aqueous-phase [Ni(H2NSO3)(H2O)5]+, octahedral, triplet, ligand bound by 1 amide N; ligand, in any protonation state: sulfamate; B3LYP-D4/C-PCM with no outer waters (remark: a structure keeps a stray imaginary mode); bond length from Ni to the ligand's amide N 2.145 Å; shortest bond length from Ni to water 2.082 Å; longest bond length from Ni to water 2.098 Å